HSE06 predicts that triclinic Hf2MoO6 (#2) has a theoretical band gap Eg of 1.93 eV.